Simulation summary

amorphous ternary oxide containing indium and gallium in a mole ratio of 1 to 5, O atom (neighbours Ga at 1.86 Å (which has 4 O), Ga at 1.92 Å (3 O), Ga at 1.98 Å (5 O); 2.4 Å from the defect) at an O vacancy (charge 0; the missing O was bonded to 1 In and 2 Ga; nearest metals In at 1.4 Å, Ga at 1.5 Å, Ga at 2.5 Å, In at 3.4 Å and Ga at 3.6 Å); HSE06 ΔSCF on r²SCAN geometries (remark: not checked against measurements; a learned potential made the glass); ΔE<sub>B</sub>(O 1s) with respect to the pristine-film O average 0.10 eV
In-Ga-Zn oxide (amorphous, 2:3:1 metal atomic ratio), O atom (of those within 4 Å) whose 1s level changes most at an O vacancy (charge 0); HSE06 ΔSCF on r²SCAN geometries (remark: not checked against measurements; a learned potential made the glass; some sites may ionize in a larger cell; some sites include a lasting rearrangement of the glass); ΔE<sub>B</sub>(O 1s) relative to the O average in the defect-free film (mean of 32 sites) -0.16 eV; O 1s BE shift vs. the defect-free film's O mean (lowest of 32 sites) -1.08 eV; ΔBE(O 1s) relative to the O mean in the defect-free film (max of 32 sites) 1.30 eV; O 1s binding energy shift scatter (1σ, 32 sites) 0.56 eV; ΔE<sub>B</sub>(O 1s) averaged over the 6 sites with a first coordination shell of 2 In and 1 Ga, measured from the mean O value in the film without defects -0.56 eV; O 1s XPS binding-energy shift from the element's average in the defect-free film (mean over the 3 sites with a bonding environment of 2 In, 1 Ga and 1 Zn) 0.06 eV
In-Ga-Zn oxide (amorphous, 4:1:1 metal atomic ratio), O atom (neighbours In at 2.04 Å (which has 6 O), In at 2.07 Å (5 O), In at 2.18 Å (6 O)), defect-free, melt-quenched sample 6; LAK ΔSCF on r²SCAN geometries (remark: not checked against measurements; a learned potential made the glass); ΔE<sub>B</sub>(O 1s) with respect to the pristine-film O average -0.30 eV
hexagonal La<sub>2</sub>O<sub>3</sub>, copper-on-lanthanum substitution, charge 0, atom: O with 1 Cu at 1.90 Å and 5 La at 2.67 to 3.25 Å, 1.9 Å from the defect; PBEsol ΔSCF on r²SCAN geometries (remark: such values missed their lab check); oxygen 1s core-electron binding energy minus its value at the same site in the defect-free lattice 0.58 eV; O 1s BE shift referenced to the mean over O sites in the pristine host 0.32 eV
a-Al<sub>2</sub>O<sub>3</sub>-coated a-InGaZnO<sub>4</sub>, O atom (bonded to 1 H at 0.97 Å and 2 In at 2.15 to 2.22 Å; bonded to the added H; 6.9 Å into the amorphous InGaZnO4 from the interface) at W on Ga's site with added H (charge +4; 6.7 Å into the amorphous InGaZnO4 from the interface) in a stack; PBEsol ΔSCF on HSE06 geometries (remark: atoms' shifts narrowly missed their lab check; one small model of the interface; includes a wider rearrangement of the stack); O 1s BE shift (reference: mean peak position inside the amorphous InGaZnO<sub>4</sub>, defect absent) 1.83 eV; initial-state term of the O 1s XPS chemical shift, measured from the mean peak position within the amorphous InGaZnO<sub>4</sub> layer of the model without the defect 1.15 eV; final-state contribution to the O 1s core-level shift relative to the mean line inside defect-free amorphous InGaZnO<sub>4</sub> 0.68 eV
o-phase Hf<sub>0.5</sub>Zr<sub>0.5</sub>O<sub>2</sub> with W(001) top and bottom electrodes, O atom (bonded to 2 Zr at 2.17 to 2.28 Å, 1 Hf at 2.21 Å and 1 La at 2.54 Å; bonded to the added La; 4.0 Å into the orthorhombic Hf0.5Zr0.5O2 from the electrode's outer plane that the polarization points towards) at La on Hf's site (2.4 Å into the orthorhombic Hf0.5Zr0.5O2 from the electrode's outer plane that the polarization points towards) in a stack; r²SCAN ΔSCF (remark: atoms' shifts narrowly missed their lab check; one small model of the interface; the shift's zero is unsure by a few tenths of an eV); O 1s BE shift with respect to the mean pristine orthorhombic Hf<sub>0.5</sub>Zr<sub>0.5</sub>O<sub>2</sub> line between 3 and 5.5 Å from the metal -0.20 eV
SiO2 on Si(110), O atom (bonded to 2 Si at 1.62 to 1.66 Å with an angle of 136°; 3.8 Å from the defect's centre; 0.2 Å into the amorphous SiO2 from the interface) at interstitial H (charge -1; 1.3 Å into the amorphous SiO2 from the interface) in a stack; PBEsol ΔSCF on HSE06 geometries (remark: atoms' shifts narrowly missed their lab check; one small model of the interface); O 1s BE shift (reference: mean peak position inside the amorphous SiO<sub>2</sub>, defect absent) -1.29 eV; initial-state term of the O 1s XPS chemical shift, measured from the mean peak position within the amorphous SiO<sub>2</sub> layer of the model without the defect -0.19 eV; final-state contribution to the O 1s core-level shift relative to the mean line inside defect-free amorphous SiO<sub>2</sub> -1.10 eV
a-Al<sub>2</sub>O<sub>3</sub>-coated a-SiO<sub>2</sub>, O atom (bonded to 3 Al at 1.76 to 1.92 Å; 2.5 Å from the defect's centre; 3.7 Å into the amorphous Al2O3 from the other interface) at interstitial H (charge -1; 5.4 Å into the amorphous Al2O3 from the interface) in a stack; HSE06 ΔSCF (remark: atoms' shifts narrowly missed their lab check; one small model of the interface; includes a wider rearrangement of the stack; atoms move off their sites); XPS binding-energy shift of O 1s from the same atom's defect-free value -1.40 eV
a-SiO<sub>2</sub>-coated a-InGaZnO<sub>4</sub>, O atom (bonded to 1 Ga at 1.92 Å, 2 Zn at 2.09 to 2.12 Å and 1 In at 2.17 Å; 2.8 Å from the defect's centre; 4.4 Å into the amorphous InGaZnO4 from the interface) at an O vacancy (charge 0; 2.2 Å into the amorphous InGaZnO4 from the interface) in a stack; HSE06 ΔSCF (remark: atoms' shifts narrowly missed their lab check; one small model of the interface); O 1s BE shift (reference: mean peak position inside the amorphous InGaZnO<sub>4</sub>, defect absent) 0.30 eV
(2×2) adatom and rest-atom reconstruction of bare Si(111), O atom (bonded to H and C; donating an H bond to O) of intact adsorbed acetylacetone (enol), coverage 0.65 × 10¹⁴ cm⁻²; r²SCAN ΔSCF on r²SCAN+rVV10 geometries (remark: not checked against measurements; the real surface's full reconstruction is left out; at best metastable, as a reacted form is lower); O 1s XPS binding-energy shift w.r.t. O bonded to H and C in gas-phase 2,4-pentanedione (Hacac) -1.85 eV; initial-state part of the O 1s shift (relative to O bonded to H and C in gaseous Hacac) -0.14 eV; final-state (screening) part of the O 1s shift (relative to O bonded to H and C in gaseous Hacac) -1.71 eV
a-HfO<sub>2</sub>-coated a-SiO<sub>2</sub>, O atom (bonded to 1 Si at 1.61 Å and 1 Hf at 1.99 Å with an angle of 133°; 3.3 Å from the defect's centre; 0.7 Å into the amorphous SiO2 from the interface) at interstitial H (charge -1; 2.3 Å into the amorphous SiO2 from the interface) in a stack; r²SCAN ΔSCF on HSE06 geometries (remark: atoms' shifts narrowly missed their lab check; one small model of the interface; includes this model's interface dipole); O 1s BE shift (reference: mean peak position inside the amorphous HfO<sub>2</sub>, defect absent) -0.32 eV
In-Ga-Zn oxide (amorphous, 1:1:2 metal atomic ratio), O atom (of a hydroxyl; neighbours Zn at 2.04 Å (which has 5 O), Ga at 2.10 Å (5 O), Zn at 2.15 Å (5 O); H at 0.973 Å; 0.97 Å from the defect) at interstitial H (charge -1; as a hydroxyl; nearest metals Zn at 2.5 Å, Ga at 2.5 Å, Zn at 2.6 Å, Ga at 2.7 Å and Zn at 2.8 Å); LAK ΔSCF on r²SCAN geometries (remark: a learned potential made the glass; metals trap two of the electrons, and in HSE06 such forms are almost never as stable as charge +1; includes a lasting rearrangement of the glass; without the cell's charged background, about 0.2 eV higher per unit of positive charge); ΔE<sub>B</sub>(O 1s) with respect to the pristine-film O average 0.74 eV
In-Ga-Zn oxide (amorphous, 2:1:3 metal atomic ratio), O atom (neighbours Ga at 1.87 Å (which has 4 O), Zn at 2.00 Å (4 O), Zn at 2.01 Å (4 O), In at 2.23 Å (3 O); 3.14 Å from the defect) at an O vacancy holding one H (charge -1; as H on metal; the missing O was bonded to 2 In and 2 Zn; nearest metals Zn at 1.8 Å, Zn at 1.9 Å, In at 2.4 Å, In at 3.1 Å and Zn at 3.5 Å); LAK ΔSCF on r²SCAN geometries (remark: not checked against measurements; a learned potential made the glass; the structure isn't a minimum in HSE06; it may ionize in a larger cell; metals trap two of the electrons, and in HSE06 such forms are almost never as stable as charge +1; without the cell's charged background, about 0.2 eV higher per unit of positive charge); ΔE<sub>B</sub>(O 1s) with respect to the pristine-film O average -0.06 eV
SiO<sub>2</sub> over Si<sub>3</sub>N<sub>4</sub>, O atom (bonded to 2 Si at 1.61 to 1.62 Å with an angle of 130°; 4.6 Å from the defect's centre; 1.6 Å into the amorphous SiO2 from the interface) at an O vacancy (charge 0; 0.2 Å into the amorphous SiO2 from the interface) in a stack; r²SCAN ΔSCF on HSE06 geometries (remark: atoms' shifts narrowly missed their lab check; one small model of the interface); O 1s BE shift (reference: mean peak position inside the amorphous SiO<sub>2</sub>, defect absent) -0.39 eV
(101)-oriented α-cristobalite SiO<sub>2</sub> with a single-silanol surface concentration of 4.9 × 10¹⁴ cm⁻², O atom (in C10H10LaO3; bonded to O and C; one of 2 alike) of the adsorbed product of the step O-La(C5H5)2* + O3 → O-La(C5H5)(C5H5O3)* (earlier: LaCp3 binds at O-H and loses Cp as CpH), coverage 0.61 × 10¹⁴ cm⁻²; PBEsol ΔSCF on r²SCAN+rVV10 geometries (remark: not checked against measurements; the product may have lower forms; less sure, as electrons probably drifted into a level that the hole pulls down); ΔBE(O 1s) vs. O bonded to O in O<sub>3</sub>(g) -3.23 eV
amorphous ternary oxide containing indium and zinc in a mole ratio of 2 to 1, O atom (of a hydroxyl; neighbours Zn at 1.96 Å (which has 4 O), Zn at 1.97 Å (4 O), In at 2.46 Å (5 O); H at 0.973 Å; 0.97 Å from the defect) at interstitial H (charge -1; as a hydroxyl; nearest metals Zn at 2.3 Å, Zn at 2.4 Å, Zn at 2.7 Å, In at 2.7 Å and In at 3.0 Å); HSE06 ΔSCF on r²SCAN geometries (remark: a learned potential made the glass; it may ionize in a larger cell; metals trap two of the electrons, and in HSE06 such forms are almost never as stable as charge +1; without the cell's charged background, about 0.2 eV higher per unit of positive charge); ΔE<sub>B</sub>(O 1s) with respect to the pristine-film O average 1.83 eV